DFT results

HSE03+SOC predicts that ScHf2Si2 (#127) has a calculated energy band gap of 0.0 eV. HSE03 gives tetragonal WO3 (P4/ncc) (remark: doubtful: the cell's symmetry or starting geometry may have kept it from a lower structure) a calculated energy band gap of 1.5 eV. As measured, WO3 (phase not stated) has a band gap of 2.8 eV (indirect, approximate). HISS gives a (100) slab of Rb2TiCl4Br2 (#139) (3.6 Å slab) a calculated energy band gap of 3.8 eV. HSE03 gives Zr2TiVN4 (#160) a calculated energy band gap of 0.0 eV.